formula; symmetry; case; observed; functional; remark; result
Bi2 N2 O2 Si1; #164; -; -; DFT (PBEsol); -; "hole effective mass mh* harmonically averaged over directions 1.133 m0; second-order elastic constant C11 124.4 GPa; second-order elastic constant C12 65.81 GPa; second-order elastic constant C13 81.86 GPa; second-order elastic constant C33 193.7 GPa"
Ga2 Se1 Te1; #164; -; -; DFT-LDA; -; hole effective mass mh* harmonically averaged over directions 0.116 m0
Ba1 Pb2 Te3; #164; (0001)-plane biaxial strain: +1%, cell clamped out of plane; -; GLLB-SC; -; hole effective mass mh* harmonically averaged over directions 0.393 m0
Cd1 Cu2 Hf1 Se2 Te2; #42; -; -; r2SCAN meta-GGA; doubtful; hole effective mass mh* harmonically averaged over directions 0.621 m0
C4H3N3; Pc; +4.5% uniaxial strain along [001], other dimensions held; -; HSE06+D3; doubtful; hole effective mass mh* harmonically averaged over directions 6.280 m0
ZnSe; P42/mnm; -0.75% biaxial strain in the (100) plane; unstrained ZnSe (phase not stated): hole mass 0.6 m_e (300 K, zincblende and wurtzite not distinguished); DFT-LDA; -; hole effective mass mh* harmonically averaged over directions 0.300 m0
Ga1 N6 Sc5; #12; (001)-plane biaxial strain: +3%, cell clamped out of plane; -; DFT (PBEsol); -; "hole effective mass mh* harmonically averaged over directions 0.397 m0; mean biaxial stress (tension positive) 14.05 GPa"
Al4B3As7; Imm2; -; -; r2SCAN meta-GGA; -; "hole effective mass mh* harmonically averaged over directions 0.227 m0; modulus of rigidity (Hill average) 64.72 GPa; aggregate Young's modulus Y (VRH) 158.0 GPa; isotropic Poisson ratio (VRH) 0.221; HV (empirical estimate) 9.772 GPa"
Ba2 Cu2 La2 S3 Se3; #6; biaxially strained by +4.5% in the (001) plane; -; r2SCAN meta-GGA; doubtful; hole effective mass mh* harmonically averaged over directions 2.217 m0
B2 Sn1 Te4; #97; -; -; DFT (PBEsol); -; hole effective mass mh* harmonically averaged over directions 0.300 m0
Hg1 S2 Te3 Zn4; #8; -; -; DFT (PBEsol); -; hole effective mass mh* harmonically averaged over directions 0.156 m0
C₁₀H₁₁NTe; #2; under 4 GPa; -; DFT-LDA; doubtful; hole effective mass mh* harmonically averaged over directions 1.698 m0
Br1 Cr1 I2; #63; -; -; HSE06 hybrid DFT; "not the ground state; doubtful"; hole effective mass mh* harmonically averaged over directions 1.399 m0
Ga2 In4 S1 Se5; #156; under 4 GPa; -; rev-vdW-DF2; -; hole effective mass mh* harmonically averaged over directions 0.199 m0
Al8 As4 Ga1 In1 P6; #6; biaxially strained by +1.5% in the (001) plane; -; TASK; -; hole effective mass mh* harmonically averaged over directions 0.332 m0
C₈H₂Cl₄O₄; #12; under 1.5 GPa; -; HSE06+D3; doubtful: two programs disagree under rVV10; hole effective mass mh* harmonically averaged over directions 4.009 m0